Task: estimate the ωB97X-D3(BJ) result for the homogeneous gas reaction in which Rh(CH₂CHCH₂)₃ and GeH₄ swap ligands to yield RhH(CH₂CHCH₂)₂ and GeH₃CH₂CHCH₂.
Answer: newly formed Rh–H bond distance in product 1 1.52 Å, BO_Mayer(Rh–H) of the new bond in product 1 0.86, Hirshfeld charge of Rh in the first product 0.29 e, Ge-C bond length in the second product (bond formed by the reaction) 1.96 Å, Mayer bond order of the new Ge-C bond in the second product 0.98 and Hirshfeld atomic charge of Ge in the second reaction product 0.28 e